DFT results

We ran HSE06 on r2SCAN geometries on an O atom (bonded to 3 In and 1 Zn; to 3 In without the defect; 3.64 Å from the defect) at interstitial H (charge +1; as a hydroxyl; nearest metals Zn at 2.6 Å, In at 2.7 Å, In at 2.8 Å, Ga at 3.2 Å and Ga at 3.2 Å) in amorphous InGaZnO4 of low density (5.53 g/cm³) (remark: such values missed their lab check; a learned potential made the glass; includes a lasting rearrangement of the glass) and found that its ¹⁷O quadrupole coupling C_Q (eQV_zz/h) is 2.03 MHz.